With r2SCAN, we obtain for an O atom (neighbours Ga at 1.86 Å (which has 4 O), Ga at 1.88 Å (5 O), Ga at 2.10 Å (5 O)) in amorphous indium gallium oxide with an atomic In:Ga ratio of 1:5 (no defects, quench #2) (remark: not checked against measurements; a learned potential made the glass) an initial-state O 1s binding-energy shift (relative to its element's mean in the defect-free film) of -0.11 eV.
Calculations on an O atom (bonded to 1 In and 2 Ga; 3.44 Å from the defect) at an O vacancy holding two H (charge +2; as one H on metal and a hydroxyl; the missing O was bonded to 2 In and 2 Zn; nearest metals Zn at 1.7 Å, Zn at 1.9 Å, In at 2.9 Å, In at 3.4 Å and Ga at 3.5 Å) in non-crystalline InGaZnO4 formed by cooling at 270 kelvin per picosecond with r2SCAN (remark: not checked against measurements; a learned potential made the glass; includes a lasting rearrangement of the glass; without the cell's charged background, about 0.2 eV higher per unit of positive charge; with the core hole its sign may differ) yield an initial-state O 1s binding-energy shift (relative to its element's mean in the defect-free film) of -0.12 eV and an initial-state O 1s binding-energy shift (relative to the same atom without the defect) of 0.11 eV.
Calculations on the reaction W(CO)6 → W(CO)5* + CO on amorphous Al2O3 with 7.2 OH per nm² (1.11 nm² cell, gas at 10 Pa) with transition-state theory on HSE06-D3(BJ)//r2SCAN+rVV10 (remark: r2SCAN+rVV10 missed its lab check on sticking probabilities; includes a surface proton's move; one patch of a glass that a learned potential made; other bonds change too; the slab has a lower form) yield a Arrhenius activation energy of the reaction from the adsorbed state (250 °C) of 1.36 eV and a log10 of the rate constant of the reaction from the adsorbed state in s⁻¹ (250 °C) of -0.2.
With r2SCAN, we obtain for an In atom (bonded to 6 O at 2.08 to 2.56 Å) in amorphous indium zinc oxide with an atomic In:Zn ratio of 2:1 (no defects, quench #1) (remark: such values missed their lab check, which had only other elements; a learned potential made the glass; the sign means little, as η is near 1) a quadrupole coupling C_Q of ¹¹⁵In of 212 MHz and a field-gradient asymmetry η of 0.96.
Calculations on the gas-phase dissociation AlCl2(OEt)⁺ → AlCl(OEt) + Cl⁺ with ωB97M-V//ωB97X-D3(BJ) (remark: not checked against measurements) yield a dissociation energy at 0 K of 8.11 eV.
Calculations on the reaction Mo(C6H6)2 → C12H11Mo* + H* (by C-H scission) at a full inhibitor layer of butanethiol (bound by BuSH → C4H9S* + ½ H2; 5.9 per nm²) on bare (110) face of molybdenum (1.54 nm² periodic slab, gas held at 10 Pa) with transition-state theory on rev-vdW-DF2//r2SCAN+rVV10 (remark: not checked against measurements; a structure isn't fully relaxed; from a constrained structure, not a true saddle; the inhibitors move aside, over an unknown barrier; with estimated vibrations) yield a log10 of the reaction probability per collision (250 °C) of -67.3.
Calculations on an O vacancy near the interface of amorphous SiO2 on amorphous InGaZnO4 (model 2) (4.4 Å into the amorphous InGaZnO4 from interface 2, at a site bonded to 1 Ga + 1 In + 1 Zn, Fermi level at the VBM of amorphous InGaZnO4, against O2 molecules) with HISS (remark: one site in one model; the defect moves or rebonds away from this site; not converged with the cell's size; a lower structure may be missing; not checked against measurements) yield a formation energy (charge +2) of -4.10 eV.
With rev-vdW-DF2, we obtain for AlH(CH3)2 adsorbed on Al-terminated θ-CuAl2(001) precovered with 15.7 Al per nm² (1.46 nm² of surface per periodic cell) a shortest bond from adsorbate Al to surface Al of 2.68 Å, a shortest bond from adsorbate H to surface Al of 1.71 Å, a Al-C bond length within the adsorbate of 1.97 Å and a Al-H bond length within the adsorbate of 1.78 Å.
Calculations on a freestanding (10-10)-oriented film of wurtzite GaN (P63mc, 6 cation layers thick) (2×1 slab, coverage of 2 H2O per 33 Å² on each face) with LDA on r2SCAN+rVV10 geometries (remark: the same calculation in r2SCAN+rVV10 missed its lab check) yield a surface energy (mean of both faces, relative to the crystal and free H2O at 0 K) of -0.7 J/m² and an energy change from the bare film (per H2O taken up, negative if favorable) of -2.656 eV.
With r2SCAN on r2SCAN+rVV10 geometries, we obtain for an N atom (in C11H24HfN3; bonded to H, 2 C and Hf; donating an H bond to O) of reacted HfCp(NMe2)3 (split into C9H17HfN2 (on O) and C2H7N (with H from the slab, with no bond to the surface)) on amorphous HfO2 with 6.7 OH groups/nm² (adsorbate coverage of 0.84 per nm²) (remark: one small patch, and a learned potential made the glass; other products may be lower) a Bader charge of N (ground state) of -1.15 e, a Bader charge of N (with the core hole, counting its charge) of -1.18 e and an adsorbate's gain of Bader electrons with the core hole (which overstates the charge transfer) of 0.08.
With transition-state theory on r2SCAN+rVV10, we obtain for one Kr atom in a-AlN (single-cell bottleneck, center-to-nearest-atom distance 1.99 Å in the pristine glass, closest approach 2.35 Å between Kr and Al) (remark: not checked against measurements; a learned potential made the glass; bonds of the glass change; a lower path may be missing; uncertain by an order of magnitude or more; a real film may be far more permeable) a log10 of the permeability in mol/(m s Pa) (that cell's, dilute gas, 25 °C) of -160.0, a log10 of the permeability in mol/(m s Pa) (that cell's, dilute gas, 200 °C) of -106.3 and a log10 of the permeability in mol/(m s Pa) (that cell's, dilute gas, 400 °C) of -79.1.
Calculations on an isolated pair of neutral Fe and Ga atoms (lowest electronic state found, relative to the separate atoms) with scalar-relativistic PBE0 (remark: not checked against measurements) yield an interaction energy (1.2 Å apart) of 37.26 eV, an interaction energy (1.3 Å apart) of 23.31 eV, an interaction energy (1.4 Å apart) of 14.60 eV, an interaction energy (1.5 Å apart) of 9.051 eV, an interaction energy (1.6 Å apart) of 5.413 eV and an interaction energy (1.8 Å apart) of 1.457 eV.